Simulation summary

## orthorhombic-I ZrO2, +1.6% (001) biaxial strain
r2SCAN results
remark: doubtful
strain energy E_s: 6.908 meV/atom

## K2NiF4-type Ba2ZrO4, strained +4.5% in shear between [001] and [100]
PBEsol results
strain energy E_s: 4.709 meV/atom
tangential stress: 2.009 GPa

## hexagonal MnFe6Ge6 (space group P6/mmm, hexagonal), +1% strain applied along the [11-20] axis
SevenNet-l3i5 (machine-learned potential) results
strain energy E_s: 0.644 meV/atom
σ (uniaxial, tension positive): 1.505 GPa

## CF4 phase II, (001) plane strained biaxially by +1.5%, remaining dimensions unchanged
r²SCAN+rVV10 results
strain energy E_s: 0.395 meV/atom
⟨σ_∥⟩ (tension positive): 0.332 GPa

## V3Al (space group Pm-3n), +0.5% biaxial strain in the (001) plane
PBEsol results
remark: doubtful
strain energy E_s: -2.148 meV/atom

## SiSn (space group I-4), -1.6% biaxial strain in the (001) plane
PBEsol results
strain energy E_s: 4.634 meV/atom
⟨σ_∥⟩ (tension positive): -1.771 GPa

## triclinic C2H6N10O2 (space group P-1, triclinic), (001) plane strained biaxially by +2%, remaining dimensions unchanged
rVV10 results
strain energy E_s: 1.437 meV/atom
⟨σ_∥⟩ (tension positive): 1.180 GPa

## B19 MoRh, +1.2% strain applied along the [100] axis
PET-MAD-S 1.6 (machine-learned potential) results
strain energy E_s: 2.456 meV/atom
σ (uniaxial, tension positive): 4.523 GPa

## bismuthinite (Bi2S3), -3% strain applied along the [001] axis
CHGNet 0.3.0+D3(BJ) (machine-learned potential) results
strain energy E_s: 1.364 meV/atom
σ (uniaxial, tension positive): -0.603 GPa

## A15 Ti3Ir (space group Pm-3n), +2.25% uniaxial strain along [110], other dimensions held
MACE-MPA-0 (machine-learned potential) results
strain energy E_s: 4.796 meV/atom
σ (uniaxial, tension positive): 4.204 GPa

## half-Heusler YNiSb, -1.6% (001) biaxial strain
LDA results
strain energy E_s: 8.491 meV/atom
⟨σ_∥⟩ (tension positive): -4.304 GPa

## α-As2Te3, (100) plane strained biaxially by -2.4%, remaining dimensions unchanged
r²SCAN+D3(BJ) results
strain energy E_s: 10.76 meV/atom
⟨σ_∥⟩ (tension positive): -2.593 GPa

## rhombohedral Ca4Ag3Ge (space group R-3m, rhombohedral), +1.6% strain applied along the [11-20] axis
SevenNet-l3i5 (machine-learned potential) results
strain energy E_s: 0.987 meV/atom
σ (uniaxial, tension positive): 0.777 GPa

## cubic ordered Sc3Mg0.5Zn0.5O (space group Fm-3m, cubic), (110) plane strained biaxially by +1.6%, remaining dimensions unchanged
r2SCAN results
remark: doubtful
strain energy E_s: 6.632 meV/atom

## tetragonal Ga2Se2Te (space group I41md, tetragonal), +1% (100) biaxial strain
MACE-MPA-0 (machine-learned potential) results
strain energy E_s: 0.998 meV/atom
⟨σ_∥⟩ (tension positive): 0.526 GPa

## orthorhombic ordered YGa2Sc0.5Al0.5N4 (space group Amm2, orthorhombic), -1% strain applied along the [001] axis
PET-OMAD-S (machine-learned potential) results
strain energy E_s: 0.342 meV/atom
σ (uniaxial, tension positive): -0.803 GPa

## Mg5Zr4 (space group I4/mmm), +2% biaxial strain in the (110) plane
EAM (force field) results
strain energy E_s: 3.939 meV/atom
⟨σ_∥⟩ (tension positive): 1.303 GPa

## rhombohedral SnBiSe3 (space group R-3, rhombohedral), +0.8% (0001) biaxial strain
PET-OMat-S+D3(BJ) (machine-learned potential) results
strain energy E_s: 0.937 meV/atom
⟨σ_∥⟩ (tension positive): 0.616 GPa

## trigonal Co2PtNi3 (space group P3m1, trigonal), -1.2% (0001) biaxial strain
MACE-MPA-0 (machine-learned potential) results
strain energy E_s: 5.011 meV/atom
⟨σ_∥⟩ (tension positive): -5.705 GPa

## orthorhombic Cu2ZnSiSe4, (010) plane strained biaxially by +2%, remaining dimensions unchanged
PBEsol results
strain energy E_s: 8.253 meV/atom
⟨σ_∥⟩ (tension positive): 3.114 GPa

## L21 TiCu2Al, +2.4% (111) biaxial strain
MACE-MPA-0 (machine-learned potential) results
strain energy E_s: 15.21 meV/atom
⟨σ_∥⟩ (tension positive): 7.067 GPa

## orthorhombic ScNi2Pt2Au (space group Imm2, orthorhombic), +2.4% (001) biaxial strain
PET-MAD-S 1.6 (machine-learned potential) results
strain energy E_s: 11.79 meV/atom
⟨σ_∥⟩ (tension positive): 5.013 GPa

## rhombohedral ordered Hg0.25Cd0.75Se0.5Te0.5 (space group R3m, rhombohedral), -3% (10-10) biaxial strain
Stillinger-Weber (force field) results
strain energy E_s: 15.19 meV/atom
⟨σ_∥⟩ (tension positive): -2.663 GPa

## monoclinic CaSnCl4 (space group C2/m, monoclinic), +3.6% (100) biaxial strain
r²SCAN+rVV10 results
strain energy E_s: 10.27 meV/atom
⟨σ_∥⟩ (tension positive): 1.670 GPa

## tetragonal Sr2Pt3AuGa4 (space group P-4m2, tetragonal), +1% (001) biaxial strain
MACE-MPA-0 (machine-learned potential) results
strain energy E_s: 0.660 meV/atom
⟨σ_∥⟩ (tension positive): 0.513 GPa

## monoclinic K4TlInCl6 (space group C2/m, monoclinic), (010) plane strained biaxially by +1.5%, remaining dimensions unchanged
PBEsol results
strain energy E_s: 1.880 meV/atom
⟨σ_∥⟩ (tension positive): 0.629 GPa

## tetragonal BaMn2Ge2 (space group I4/mmm, tetragonal), -1% (001) biaxial strain
SevenNet-l3i5 (machine-learned potential) results
strain energy E_s: 1.186 meV/atom
⟨σ_∥⟩ (tension positive): -0.927 GPa

## Ti2AlC MAX phase (space group P63/mmc), +1.5% biaxial strain in the (10-10) plane
SevenNet-l3i5 (machine-learned potential) results
strain energy E_s: 4.915 meV/atom
⟨σ_∥⟩ (tension positive): 3.660 GPa

## orthorhombic Ti2Co3NiAl10 (space group Amm2, orthorhombic), +1.6% strain along the [010] axis, no transverse cell relaxation
EAM (force field) results
remark: doubtful: it relaxed to a cell whose proportions differ from the given one's by over 8%
strain energy E_s: 1.678 meV/atom
σ (uniaxial, tension positive): 2.138 GPa

## trigonal InBi4Se7 (space group P-3m1, trigonal), -1% (0001) biaxial strain
GFN1-xTB (tight binding) results
strain energy E_s: 1.113 meV/atom
⟨σ_∥⟩ (tension positive): -0.640 GPa

## tetragonal La2AsPO8 (space group I-4, tetragonal), +1% strain applied along the [100] axis
PBEsol results
strain energy E_s: 0.368 meV/atom
σ (uniaxial, tension positive): 0.980 GPa

## Ta5Mn (space group Cmmm), -1.5% biaxial strain in the (001) plane
SevenNet-l3i5 (machine-learned potential) results
strain energy E_s: 3.918 meV/atom
⟨σ_∥⟩ (tension positive): -2.392 GPa